DFT results

| Compound | Space group | Theory | ΔH_f [eV/atom] |
|---|---|---|---|
| K3As2Te4 | C2/c | r2SCAN meta-GGA | -0.66 |
| Sc3Hf2N4 | C2/m | r2SCAN meta-GGA | -1.87 |